DFT results

Within harmonic transition-state theory on RPBE//rev-vdW-DF2, the reaction RhHCl2* + H* → RhCl2* + H2* on the Al/Rh-terminated RhAl(110) surface is found to have a log10 of the forward rate constant in site⁻¹ s⁻¹ at 200 °C and unit coverages of 6.3, a log10 of the forward rate constant in site⁻¹ s⁻¹ at 300 °C and unit coverages of 7.5, a log10 of the forward rate constant in site⁻¹ s⁻¹ at 400 °C and unit coverages of 8.4 and a log10 k_b (s⁻¹ per site, unit coverages) at 300 °C of 8.1.

The reaction Si-H + NH3 → Si-NH2 + H2 of one molecule with one Si-H bond in hydrogenated amorphous silicon nitride (SiN:H) with 20% H (modelled as Si44N62H26) (mean over 3 typical bonds) was studied in rev-vdW-DF2 on r2SCAN+rVV10 geometries (remark: barely checked against measurements; the glass is a bond-switching model; probably about 0.2 eV too low, to judge by coupled cluster on molecules; at some sites it includes a lasting rearrangement of the glass), where its relative TS energy ΔE_TS (w.r.t. the gas-phase reactant and guest-free glass) equals 1.84 eV.

dissociative electron attachment to gas-phase TiOI2 yielding O⁻ and TiI2 was studied in CCSD(T)//ωB97X-D3(BJ) (remark: not checked against measurements; some of this molecule's thresholds have a large triples correction), where its thermochemical reaction threshold ΔE(0 K) equals 5.40 eV.

An In atom (neighbours O at 2.03, 2.05, 2.14, 2.16 and 2.46 Å; nearest metal Zn at 2.90 Å; 4.42 Å from the defect) at an O vacancy (charge +1; the missing O was bonded to 2 In, 1 Ga and 1 Zn; nearest metals Ga at 1.8 Å, Zn at 2.0 Å, In at 2.5 Å, In at 3.0 Å and Ga at 3.5 Å) in amorphous In-Ga-Zn oxide (In:Ga:Zn = 5:1:3) was studied in LAK on r2SCAN geometries (remark: a learned potential made the glass; this form is never the stable one in HSE06), where its s-orbital spin population in the atom's PAW sphere equals -0.001 electrons, its p-electron spin moment of the atom within its PAW sphere equals -0.002 electrons and its d spin density integrated over the atom's PAW sphere equals 0.000 electrons.

the gas-phase reaction SiH2(NEt2)2 + HF → SiHF(NEt2)2 + H2 was studied in PBE0-D3(BJ), where its reaction enthalpy at 298 K equals -139.4 kJ mol⁻¹ and its reaction entropy at 298 K and 1 bar equals -31 J/(mol K).

Within ωB97M-V//ωB97X-D3(BJ), the gas-phase dissociation CF2CFCF2 → CF2=C=CF2 + F (parent molecule: pentafluoroallyl radical) (remark: not checked against measurements) is found to have a bond strength (BDE, 0 K) of 2.74 eV.

Within ωB97M-V/SMD//B3LYP-D4 with 12 explicit outer waters and a learned potential's vibrations, the aqueous conversion of [ScCl2(H2O)5]⁺ (pentagonal bipyramidal, singlet) to [ScCl2(H2O)4]⁺ (octahedral, singlet) (H₂O(l) used to balance the equation) (remark: not checked against measurements; unsure by about 10 kJ/mol) is found to have a standard Gibbs energy difference (products − reactants) at 25 °C of 2.0 kJ mol⁻¹.

the reaction SiH2I* → SiHI* + H* on Si-terminated PtSi(011) (axes b < a < c) was studied in harmonic transition-state theory on rev-vdW-DF2 (remark: this method missed its lab check on barriers), where its log10(k_f/s⁻¹) at 200 °C equals 7.3, its log10(k_f/s⁻¹) at 300 °C equals 8.2, its log10(k_f/s⁻¹) at 400 °C equals 8.8 and its log10 k_b (s⁻¹ per site, unit coverages) at 300 °C equals 5.6.

the Pt(001)/P4mm-PbTiO3(001)/Pt(001) junction in short circuit (17 cation planes thick, ending in TiO2, fcc Pt strained to fit the film, abrupt single-domain model, with Nb in place of all the outermost cations at its top interface, polarized away from the top interface, planes counted from the interface that the polarization points away from) was studied in r2SCAN+rVV10 (remark: not checked against measurements), where its out-of-plane polar cation–anion displacement in cation layer 1 equals 0.08 angstrom, its out-of-plane polar cation–anion displacement in cation layer 2 equals 0.53 angstrom, its out-of-plane polar cation–anion displacement in cation layer 3 equals 0.35 angstrom, its out-of-plane polar cation–anion displacement in cation layer 4 equals 0.49 angstrom, its out-of-plane polar cation–anion displacement in cation layer 5 equals 0.35 angstrom and its out-of-plane polar cation–anion displacement in cation layer 6 equals 0.49 angstrom.

the gallium–silver neutral-atom pair in isolation (lowest electronic state found, relative to the separated-atom limit) was studied in scalar-relativistic PBE0 (remark: not checked against measurements), where its energy relative to the separated atoms at R = 2.2 Å equals -1.375 eV.

interstitial hydrogen near the interface of a pseudomorphic Si0.5Ge0.5 layer on Si(001) (Si0.5Ge0.5 side of interface 1, 4.2 Å in, coordinated by 2 Si when charged +1 and by 1 Si when charged -1) was studied in HSE06 (remark: one site in one model), where its total spin magnetization in charge state -1 equals 0.00 μB, its d_min of the H atom (bond to Si, q = -1) equals 1.624 angstrom and its net atomic charge on the H atom from IAO population analysis, charge state -1 equals -0.22 e.

the fluorine–antimony neutral-atom pair in isolation (collision: head-on, energy: CM frame, electronic state: lowest found) was studied in scalar-relativistic ωB97M-V (remark: not checked against measurements), where its classical turning point at 1000 eV equals 0.4856 angstrom and its classical turning point at 3000 eV equals 0.3172 angstrom.

An In atom (bonded to 5 O and 1 H; to 6 O without the defect; 2.33 Å from the defect) at an O vacancy holding two H (charge +2; as one H on metal and a hydroxyl; the missing O was bonded to 4 In; nearest metals In at 2.1 Å, In at 2.2 Å, In at 2.3 Å, In at 2.6 Å and In at 3.6 Å) in amorphous In-Ga-O with In:Ga = 2:1 was studied in r²SCAN (remark: not checked against measurements; a learned potential made the glass; without the cell's charged background, about 0.2 eV higher per unit of positive charge; with the core hole its sign may differ), where its initial-state In 1s core-level binding energy shift relative to the In average in the defect-free film equals 0.54 eV and its In 1s binding energy shift in the initial-state approximation, relative to the same atom without the defect equals 0.77 eV.

The reaction Mg(C5H5)2(g) + H* → MgC5H5* + C5H6(g) (exchange with a surface group; the molecule's C atom bonds to the surface group's H atom, and the rest of the molecule stays on the surface) at a surface N atom on H-covered Al0.25Ga0.75N(000-1) surface (H-covered to 0.75 monolayer, 1.04 nm² periodic surface cell) was studied in RPBE//r2SCAN+rVV10 (remark: not checked against measurements; crowded by its periodic images; includes a rearrangement after desorption; one random arrangement of the alloy), where its maximum uphill energy along the full pathway through desorption, from any state to any later one equals 1.76 eV.

Interstitial Ir in wurtzite GaN (space group P63mc) (net spin 0 μB at charge +1 and 1 μB at charge 0) was studied in DD-r2SCAN (remark: a lower electronic state was found; such values missed their lab check), where its emission bandwidth at 0 K for electron capture by a center of charge +1 equals 0.29 eV and its PL FWHM (0 K, hole capture, initial charge 0) equals 0.33 eV.

Within LAK on r2SCAN geometries, an O atom (bonded to 1 Ga and 3 Zn; to 1 Ga and 2 Zn without the defect; 3.31 Å from the defect) at an O vacancy holding two H (charge 0; as two H on metals; the missing O was bonded to 2 Ga and 1 Zn; nearest metals Ga at 1.8 Å, Zn at 2.0 Å, Zn at 2.5 Å, Zn at 2.6 Å and Zn at 3.5 Å) in amorphous Ga-Zn oxide (Ga:Zn = 1:2) (remark: such values missed their lab check; a learned potential made the glass; includes a lasting rearrangement of the glass) is found to have a ¹⁷O quadrupolar coupling constant C_Q of 3.90 MHz.